We ran r²SCAN+rVV10 on C10H24N2NiO6 (space group C2) and found that its energy above the convex hull is 65 meV atom⁻¹, its cohesive energy per atom is 4.33 eV atom⁻¹ and its density is 1.48 g/cm³.

We ran r²SCAN shifted to the HSE06 gap on Cu3 Sc1 Se3 (space group R-3) and found that its refractive index for 589 nm light polarised normal to the c axis is 3.97 and its refractive index n in the crystallographic c direction at λ = 589 nm is 3.93.

We ran DFT-r2SCAN on NbPd5As (space group P4/mmm) and found that its site-resolved magnetic moment (Nb) is 0.33 μB.

We ran DFT-r2SCAN on Hf2PdSb (space group P21/m) and found that its per-atom electron population of the occupied Hf(5d) states is 3.0, its centroid of the occupied Hf 5d PDOS (EF = 0) is -2.37 eV, its per-atom electron population of the occupied Pd(4d) states is 9.1, its centroid of the occupied Pd 4d PDOS (EF = 0) is -4.23 eV, its per-atom electron population of the occupied Sb(5s) states is 1.5 and its centroid of the occupied Sb 5s PDOS (EF = 0) is -10.64 eV.

When Br1 Ca1 Ga1 O2 (space group C2/m) is calculated with DFT-r2SCAN, the electron effective mass at 4° from the a axis is 0.35 m_e, the me*[010] is 0.39 m_e and the me* (4° from c*) is 0.44 m_e.

When Co3 Fe1 Y2 (space group P63/mmc) is calculated with DFT-r2SCAN, the saturation magnetization is 0.71 T and the spin polarisation at the Fermi level is -55 %.

We ran r²SCAN+rVV10 on F1 P1 Si1 (space group R3m) and found that its effective mass of conduction electrons within the a–b plane is 0.22 m_e and its c-axis electron effective mass is 17 m_e.

When Ge2 Mo1 Ti2 (space group P4/mbm) is calculated with DFT-r2SCAN, the shear modulus G is 86.9 GPa, the Young modulus is 223 GPa, the Poisson ratio is 0.28, the density is 7.19 g/cm³, the bulk modulus is 166 GPa and the AU is 1.0.